Computed values

WC run on hexagonal O3W (space group P6/mmm), manganese-for-tungsten substitution, 1/6 substitution (remark: doubtful: the moment doesn't fit the electron count, so bands are partly filled on this k-mesh) finished: net μ_spin per cell = 1.444 μB, largest local spin magnetic moment μ_spin = 1.553 μB
PBEsol run on 2H-YCuO2 (space group P63/mmc), Bi substituting for Cu, 1 in 8 (remark: doubtful: the moment doesn't fit the electron count, so bands are partly filled on this k-mesh) finished: net μ_spin per cell = 0.875 μB, largest local spin magnetic moment μ_spin = 0.113 μB